crystal & space group & method & formation energy per atom [eV/atom] \\
\hline
CuPt-ordered GaAlAs2 & R3m & r2SCAN meta-GGA & -0.5 \\